crystal	case	theory	remark	result
a-InGaZnO4 at a low density of 5.53 g/cm³	O atom (bonded to 3 Ga; 2.60 Å from the defect) at interstitial H (charge -1; as a hydroxyl; nearest metals Zn at 2.5 Å, Ga at 2.6 Å, In at 2.7 Å, Zn at 2.8 Å and Ga at 3.0 Å)	LAK on r2SCAN geometries	such values missed their lab check; a learned potential made the glass; the structure isn't a minimum in HSE06; metals trap two of the electrons, and in HSE06 such forms are almost never as stable as charge +1; includes a lasting rearrangement of the glass	¹⁷O QCC (C_Q) 4.24 MHz
amorphous In-Ga-Zn oxide (In:Ga:Zn = 1:3:2)	O atom (bonded to 1 In and 2 Ga; 3.51 Å from the defect) at interstitial H (charge +1; as a hydroxyl; nearest metals Ga at 2.5 Å, In at 2.6 Å, Zn at 2.7 Å, Ga at 2.9 Å and Ga at 3.3 Å)	LAK on r2SCAN geometries	such values missed their lab check; a learned potential made the glass	¹⁷O QCC (C_Q) 5.10 MHz
amorphous In-Ga-Zn oxide (In:Ga:Zn = 3:1:2)	O atom (bonded to 2 Ga and 1 Zn; 3.36 Å from the defect) at interstitial H (charge +1; as a hydroxyl; nearest metals Zn at 2.5 Å, In at 2.5 Å, Zn at 2.7 Å, In at 2.8 Å and Ga at 3.5 Å)	HSE06 on r2SCAN geometries	such values missed their lab check; a learned potential made the glass; includes a lasting rearrangement of the glass	¹⁷O QCC (C_Q) 3.29 MHz
amorphous phase of In-Ga-Zn-O with 5:1:6 cation stoichiometry	O atom (bonded to 2 In and 2 Zn at 2.00 to 2.21 Å), quenched sample no. 3, free of defects	HSE06 on r2SCAN geometries	such values missed their lab check; a learned potential made the glass	¹⁷O QCC (C_Q) 3.49 MHz
amorphous phase of In-Ga-Zn-O with 1:4:1 cation stoichiometry	O atom (bonded to 3 Ga; 3.27 Å from the defect) at an O vacancy (charge 0; the missing O was bonded to 3 Ga; nearest metals Ga at 1.6 Å, Ga at 1.7 Å, Ga at 2.4 Å, Ga at 2.8 Å and Ga at 3.2 Å)	r²SCAN	such values missed their lab check; a learned potential made the glass	¹⁷O QCC (C_Q) 5.90 MHz; EFG tensor asymmetry 0.55